{"formula": "FrPt2Se3", "sg": "R-3m, No. 166", "xc": "r²SCAN+rVV10", "electrons per atom (filled shells, Pt 5d)": 8.7, "band centre from the valence band top (filled shells, Pt 5d) [eV]": -2.48, "electrons per atom (filled shells, Se 4p)": 4.5, "band centre from the valence band top (filled shells, Se 4p) [eV]": -2.96}
{"formula": "CuInHfSe4", "sg": "Imma, No. 74", "xc": "r2SCAN meta-GGA", "electrons per atom (filled shells, Cu 3d)": 9.8, "band centre from the valence band top (filled shells, Cu 3d) [eV]": -1.60, "electrons per atom (filled shells, In 5s)": 1.0, "band centre from the valence band top (filled shells, In 5s) [eV]": -6.30, "electrons per atom (filled shells, In 5p)": 1.6, "electrons per atom (filled shells, Hf 5d)": 2.5}
{"formula": "Mg4RhAg2", "sg": "R-3m", "xc": "r2SCAN meta-GGA", "electrons per atom (filled shells, Rh 4d)": 9.0, "band centre from the Fermi level (filled shells, Rh 4d) [eV]": -1.86, "electrons per atom (filled shells, Ag 4d)": 9.9, "band centre from the Fermi level (filled shells, Ag 4d) [eV]": -5.40}
{"formula": "KLi2BO3", "sg": "Pnma, No. 62", "xc": "r2SCAN meta-GGA", "electrons per atom (filled shells, K 3p)": 6.0, "band centre from the valence band top (filled shells, K 3p) [eV]": -12.26, "electrons per atom (filled shells, B 2p)": 1.1, "band centre from the valence band top (filled shells, B 2p) [eV]": -3.69, "electrons per atom (filled shells, O 2p)": 5.2, "band centre from the valence band top (filled shells, O 2p) [eV]": -2.06}